Calculated properties

Task: estimate the r²SCAN molecular dynamics result for one impact of a neutral 25 eV H atom on rearranged form of bare β-Si3N4(0001) (incident along the normal, on a line that passes 1.78 Å from N 0.8 Å below the top and 0.46 Å from Si 1.9 Å below the top, slab at 0 K, at the moment of the greatest force on the projectile) (remark: one trajectory, not a mean).
Answer: total force on the impinging particle 67.4 eV/Å, distance from the impinging particle to its closest silicon neighbor 0.79 Å, vertical distance of the projectile below the host's top atom (negative above it) 1.30 Å and Ek(projectile) 8.26 eV

Task: estimate the r²SCAN+rVV10 result for the reaction O-Zr(NMe2)3* + H2O → O-Zr(NMe2)2(OH)* + HNMe2 (co-reactant's ligand exchange; following O-H* + Zr(NMe2)4 → O-Zr(NMe2)3* + HNMe2; the grafted Zr is bonded to two O and one OH of the surface) on hydroxylated ZrO2(001) of the monoclinic phase, with 7.5 bridging OH groups per nm² (slab area 1.07 nm² per cell).
Answer: E_HOMO − E_vac of the slab before the reaction step -4.79 eV, energy of the slab's lowest unoccupied state relative to the vacuum level before reaction -2.24 eV and out-of-plane dipole moment change per cell from the starting surface to the transition state (outward positive) 0.23 e Å

Task: estimate the HSE06 on r²SCAN geometries result for one excess Ag atom in hydrogenated a-SiN at 20 at.% H (charge state q = 0, lowest-energy site per supercell, averaged over supercells) (remark: not checked against measurements; the glass is a bond-switching model; the glass settled further in some cells).
Answer: solution energy relative to a free silver atom -0.15 eV

Task: estimate the r²SCAN+rVV10 result for the reaction O-W(NtBu)2(NMe2)* + H2O → O-W(NtBu)2(OH)* + HNMe2 (co-reactant's ligand exchange; following O-H* + W(NtBu)2(NMe2)2 → O-W(NtBu)2(NMe2)* + HNMe2; the grafted W is bonded to two O of the surface) on hydroxylated monoclinic HfO2(-111), with 2.3 terminal OH and 2.3 bridging OH per nm² (1.31 nm² cell) (remark: this method missed its lab check on barriers; a higher saddle may lie on the way; the barrier may be largely the molecule's release from another site).
Answer: forward reaction barrier from the adsorbed state 2.11 eV, apparent barrier referenced to separated reactants 0.78 eV and reverse activation energy from the adsorbed products 1.84 eV

Q: What does r2SCAN meta-GGA give for Ru2Al3 [I4/mmm, no. 139] (remark: not checked against measurements)?
A: The bulk ballistic G/A along [010] (T = 300 K) is 0.488 ×10¹⁵ S/m².

Task: estimate the r²SCAN on HSE06 geometries result for Ge on Y's site next to Hf on Y's site in cubic Y2O3 [Ia-3] (charge -1, spin 1/2, on the Y site with 6 O at a mean 2.28 Å and the Y site with 6 O at a mean 2.28 Å, about C1 symmetry, nucleus: Y with 6 O at 2.27 to 2.33 Å, 3.3 Å from the atom with the most spin) (remark: the isotropic part lacks core polarization).
Answer: isotropic HFCC of ⁸⁹Y 0.92 MHz and ⁸⁹Y uniaxial hyperfine constant (A∥ − a_iso)/2 -0.76 MHz

Q: What does r²SCAN+rVV10 give for an F atom (bonded to 3 W of the surface) of reacted CF2 (split into CF (on W) and F (on W)) on adsorbate-free W (110) facet (at a coverage of 0.88/nm²) (remark: other products may be lower)?
A: The shortest F(adsorbate)–W(surface) bond length is 2.11 Å, the maximum bond length r_max(F–W_surf) is 2.34 Å and the vertical position with respect to the top non-H surface atom prior to adsorption is 1.5 Å.

Q: What does HSE06 on r²SCAN geometries give for an O atom (bonded to 1 In and 2 Ga; 3.44 Å from the defect) at an O vacancy holding one H (charge -1; as H on metal; the missing O was bonded to 2 In and 1 Ga; nearest metals Ga at 1.6 Å, In at 1.9 Å, In at 2.4 Å, In at 3.1 Å and Ga at 3.1 Å) in amorphous indium gallium oxide with an atomic In:Ga ratio of 2:1 (remark: such values missed their lab check; a learned potential made the glass; metals trap two of the electrons, and in HSE06 such forms are almost never as stable as charge +1)?
A: The electric quadrupole coupling constant C_Q of the O-17 nucleus is 4.88 MHz.

Q: What does PBEsol + harmonic transition-state theory on rescaled r²SCAN geometries and vibrations give for nitrogen diffusing interstitially in tungsten monocarbide (WC) [P-6m2, no. 187] (resting configuration: N substituting for C, displaced C atom pushed off its site, minimum-diffusivity direction, near-isotropic) (remark: not checked against measurements; a lower path may have been missed; most of the impurity would be trapped at vacancies, so a measured diffusivity would be lower)?
A: The log₁₀ D (D in m²/s) at 100 °C is -37.6, the log₁₀ D (D in m²/s) at 400 °C is -23.4, the log₁₀ D (D in m²/s) at 800 °C is -16.7, the activation energy for diffusion from the Arrhenius slope at 400 °C is 2.37 eV and the log10 of the diffusion pre-exponential factor D0 (m²/s) at 400 °C is -5.6.

Q: What does DD-r²SCAN give for a cadmium–vacancy defect pair (Cd_Ga–V_Ga) in gallium(III) nitride (GaN) (μ_tot(q = +1) = 1 μB, μ_tot(q = 0) = 0 μB) (remark: the same atoms are lower as another defect; such values missed their lab check)?
A: The structural relaxation energy of the q = +1 state from the atomic positions of the q = 0 state is 0.61 eV, the Huang–Rhys factor on the q = +1 potential energy surface, starting from the q = 0 structure is 15, the 1D effective phonon energy ħΩ, charge +1, +1/0 CCD is 34 meV, the structural relaxation energy of the q = 0 state from the atomic positions of the q = +1 state is 0.70 eV, the Huang–Rhys factor on the q = 0 potential energy surface, starting from the q = +1 structure is 17 and the 1D effective phonon energy ħΩ, charge 0, +1/0 CCD is 36 meV.

Q: What does HSE06 hybrid DFT give for Sn on Si's site near the interface of SiO2 on Si0.75Ge0.25(001) strained to Si (site in the amorphous SiO2 film, 1.1 Å off interface 1, CN = 4 (O)) (remark: one site in one model)?
A: The net spin moment, q = -2 is 0.00 μB, the d_min of the Sn atom (bond to O, q = -2) is 2.006 Å and the IAO partial charge on Sn (charge state -2) is 1.05 e.

Q: What does HSE06 on r²SCAN geometries give for an In atom (bonded to 5 O; to 6 O without the defect; 3.51 Å from the defect) at an O vacancy (charge +2; the missing O was bonded to 2 Ga; nearest metals Ga at 2.2 Å, Ga at 2.7 Å, Ga at 2.9 Å, In at 3.4 Å and In at 3.5 Å) in amorphous indium gallium oxide with an atomic In:Ga ratio of 1:2 (remark: such values missed their lab check, which had only other elements; a learned potential made the glass)?
A: The quadrupole coupling constant C_Q of ¹¹⁵In is 291 MHz.

Task: estimate the RPBE//r²SCAN+rVV10 result for the reaction PH2* + H* → PH* + H2(g) (elimination from an adsorbed fragment; the group's H leaves with the other site's H) at two bonded surface atoms (Ga-PH2 and Sb-H) on otherwise clean GaSb(110) surface (periodic surface cell, 1.58 nm²) (remark: not checked against measurements; a higher saddle may lie on the way).
Answer: forward activation energy 1.17 eV and reverse activation energy from the adsorbed products 0.86 eV

Q: What does binary-encounter-Bethe (BEB) theory on G0W0 levels//ωB97X-D3(BJ) give for gaseous Si(OMe)3(OEt) (name: ethoxytrimethoxysilane) (remark: not checked against measurements)?
A: The electron energy at the ionization cross section maximum is 82 eV.

Q: What does r²SCAN+rVV10 on r²SCAN geometries give for one impact of a neutral 25 eV Ar atom on Si(111), with one H on each top Si atom, after 7.8 exchanges per nm² of H for F (incident along the normal, aimed at a point 0.1 Å from the highest Si atom, on a line that passes 0.10 Å from F 1.6 Å above the top and 0.10 Å from Si at the top, slab at 0 K) (remark: not checked against measurements; one trajectory, not a mean)?
A: The E_final − E_initial (relaxed slab + outgoing species at rest vs. untouched slab + free projectile) is 7.88 eV.

Task: estimate the r2SCAN meta-GGA result for an O atom (bonded to 2 In and 1 Ga; to 3 In and 1 Ga without the defect; 3.18 Å from the defect) at interstitial H (charge +1; as a hydroxyl; nearest metals Zn at 2.3 Å, Zn at 2.5 Å, In at 2.6 Å, In at 2.8 Å and In at 2.8 Å) in a-In–Ga–Zn–O with cation ratio In:Ga:Zn = 3:1:1 (remark: not checked against measurements; a learned potential made the glass; includes a lasting rearrangement of the glass; without the cell's charged background, about 0.2 eV higher per unit of positive charge; with the core hole its sign may differ).
Answer: O 1s BE shift (initial state only) vs. mean O BE of the defect-free film 0.19 eV and initial-state O 1s core-level binding energy shift relative to the same atom in the defect-free structure -0.34 eV

Task: estimate the HSE06//r²SCAN+rVV10 result for initially bare tetragonal SrTiO3(001), TiO2-ended, after replacing 14.9 O per nm² by S (1.21 nm^2 surface supercell) (remark: a rebuilt layer, which a real surface needn't reach).
Answer: HOMO level of the slab's upper half relative to vacuum -7.20 eV and LUMO level of the upper half of the slab relative to vacuum -4.64 eV

Q: What does r2SCAN meta-GGA give for an O atom (bonded to 3 In and 1 Ga at 1.86 to 2.32 Å) in a-In–Ga–Zn–O with cation ratio In:Ga:Zn = 2:3:1 (quenched, defect-free, sample ID 8) (remark: such values missed their lab check; a learned potential made the glass)?
A: The electric quadrupole coupling constant C_Q of the O-17 nucleus is 2.16 MHz and the quadrupolar asymmetry parameter ηQ is 0.82.

Task: estimate the HSE06-D3(BJ)//r²SCAN+rVV10 result for the etch step (*O)3SiF + HF(g) + H2O(g) → (*O)2SiF2 + *OH + H2O(g) (HF breaking the Si-O back bond, with H2O as the proton's relay; biaxially strained by -4%) on α-cristobalite SiO2(101) slab terminated by 4.9 single Si–OH groups per nm² of surface (supercell cross-section 1.50 nm²).
Answer: calculated Eg of the thin slab before reaction, surface states included 7.91 eV, E_HOMO − E_vac of the slab before reaction -9.23 eV, slab LUMO energy vs. vacuum before the reaction step -1.33 eV, calculated E_LUMO − E_HOMO of the reacted thin slab (surface states counted, any gas product removed) 7.99 eV, position of the slab's highest occupied electronic level after the step and loss of any gaseous product (vacuum level set to zero) -9.43 eV and slab LUMO energy vs. vacuum after reaction, with any gas-phase product removed -1.44 eV

Task: estimate the self-consistent HSE06 on r²SCAN+rVV10 geometries result for a tetragonal P4mm BaTiO3(001) slab between two Ru-terminated RuAl(001) contacts held at the same potential (thickness 17 cation planes, terminated by TiO2, RuAl in the CsCl structure strained to match the ferroelectric, abrupt junctions, single-domain state) (remark: not checked against measurements; the electrode is strained by up to 5.9%; carriers spilled into the film in r2SCAN+rVV10, so barriers and fields reflect a pinned band edge, not the interface; a hybrid is unreliable in the metal).
Answer: out-of-plane electric field in the film (negative when opposite to the polarization) -2.6 MV/cm

Q: What does rev-vdW-DF2//r²SCAN+rVV10 give for bare Nb(110) following hydrogen adsorption, 26.1 × 10¹⁴ cm⁻² H added (0.92 nm^2 surface supercell) (remark: r2SCAN+rVV10 missed its lab check on level shifts)?
A: The work function Φ is 4.56 eV and the Φ(modified) − Φ(unmodified) is -0.16 eV.

Task: estimate the TASK on r²SCAN+rVV10 geometries result for 2H-MoTe2 (P63/mmc) with V on 3.12% of the Mo sites (4.1×10²⁰ cm⁻³) (bulk layered crystal, periodic array of neutral dopants, at the undoped r2SCAN+rVV10 lattice, no spin-orbit coupling) (remark: not checked against measurements).
Answer: ratio of free-hole concentration to dopant concentration 1

Task: estimate the rev-vdW-DF2 result for C2H5* on Ru(0001) at a C2H5 precoverage of 4.9 nm⁻² (cell cross-section 1.02 nm^2) (remark: this method missed its lab check on clean surfaces; the layer has a lower arrangement that the search missed).
Answer: E_f (vs. CH4(g), H2(g)) 1.13 eV and adsorption energy difference from the bare surface (positive if weaker) 0.39 eV

Q: What does DFT (PBEsol) give for Ta_Al at the Σ3 (112)[1-10] STGB in CsCl-type RhAl (solute concentration at the boundary of 1 atom/0.87 nm²) (remark: not checked against measurements)?
A: The segregation energy at the most stable site, relative to a substitutional site in bulk RhAl (negative = favorable segregation) is -0.67 eV.

Task: estimate the DFT (PBEsol) result for polar orthorhombic (Pca21) HfO2 with Eu on 18.8% of the cation sites and compensating vacancies on 4.69% of the O sites (stress-free, one quasi-random Hf26Eu6O61 cell) (remark: the polar phase is strongly distorted; a more distorted form of the stress-free polar phase is lower).
Answer: mean static k value at fixed strain 26.0, εaa(0) at fixed strain, a being the long axis 23.1, static dielectric constant along b at fixed strain 24.8 and ε33^S (static, polar axis c) 30.0

Task: estimate the HSE06 hybrid DFT result for an aluminum-for-titanium substitution (Al_Ti) in anatase titania [I4_1/amd, no. 141] (μ_tot(q = +1) = 2 μB, μ_tot(q = 0) = 1 μB) (remark: the same atoms are lower as another defect; the host also self-traps holes; from an extrapolated curve; such barriers missed their lab check, and real ones can be far lower).
Answer: ΔEb for hole capture, q = 0 (classical, from potential energy curves along the configuration coordinate) 0.05 eV and activation barrier for capture of a hole at charge 0, Marcus model 0.07 eV

Task: estimate the harmonic transition-state theory on rev-vdW-DF2 result for the reaction NH* + O* → OH* + N* on Al/Cu-terminated η2-CuAl(001) (axes b < c < a) (remark: this method missed its lab check on barriers).
Answer: 200 °C forward rate constant per site at unit coverages, log10(k/s⁻¹) -1.4, 300 °C forward rate constant per site at unit coverages, log10(k/s⁻¹) 1.0, 400 °C forward rate constant per site at unit coverages, log10(k/s⁻¹) 2.7 and log10 of the backward rate constant in site⁻¹ s⁻¹ at 300 °C and unit coverages 6.2

Task: estimate the TASK result for an O vacancy near the interface of amorphous Al2O3 on monolayer WSe2 (2.1 Å into the amorphous Al2O3 from interface 2, at a site bonded to 3 Al) (remark: one site in one model; not converged with the cell's size; a lower structure may be missing; the same calculation in HSE06 missed its lab check).
Answer: effective correlation energy U_eff at charge state +1 -0.94 eV

Task: estimate the rev-vdW-DF2 result for the reaction NiCp2* → Ni(cyclo[CCHCHCHCH])(Cp)* + H* on Ni/Si-terminated NiSi(111) precovered with 7.8 Ni per nm² (cell cross-section 1.54 nm^2) (remark: this method missed its lab check on clean surfaces' barriers; an adsorbate's ring lies on the surface, and has nearly left its metal; the barrier may be far too high, as the path may not begin at the reactant's lowest pose).
Answer: forward barrier Ea,fwd, referenced to the adsorbed reactant 1.32 eV

Q: What does DLPNO-CCSD(T)/CBS//B3LYP-D4 plus ωB97M-V/SMD solvation give for the aqueous-phase reaction H3PO4 + Sn(OH)3(OSnF2(OH)) -> SnF2(OH)(OP(O)(OH)2) + Sn(OH)4 (1 M in pure H2O, no dissociation, no explicit solvent waters) (remark: checked against only a few measurements)?
A: The ΔrG(25 °C) is -4.3 kJ/mol.

Task: estimate the PBE0-D3(BJ)/SMD//B3LYP-D4 with 12 explicit outer waters result for the aqueous equilibrium [TeF3(OH)(H2O)] + HF ⇌ [TeF4(H2O)] + H2O (remark: not checked against measurements, and ωB97M-V/SMD's mean absolute error on binding constants is 2.5 log units).
Answer: base-10 logarithm of the equilibrium constant at 25 °C -1.3

Task: estimate the r2SCAN meta-GGA result for a barium-for-indium substitution (Ba_In) in indium(III) phosphide (InP) (charge state -1) (remark: its structure depends on the supercell's size).
Answer: Ba displacement from the ideal lattice site 0.01 Å